{"formula": "LaYRu2Si2", "sg": "P4mm", "xc": "r2SCAN", "mean interband ε2 from 800 to 2500 nm": 25}